DFT results

When thulium manganite (Pnma) is calculated with HSE06 hybrid DFT (remark: 4f levels left out), the calculated minimum vertical gap between the valence and conduction bands is 1.96 eV.